## zinc-blende SiGe (space group F-43m), Ni on Si's site, an ordered alloy, in its lowest form at each charge
HSE06 results
remark: the same atoms are lower as another defect; the spin is unsure; it may have changed its form; not checked against measurements
ΔE_form (-1% strain, uniaxial stress ∥ [110], q = 0, most stable orientation): -84 meV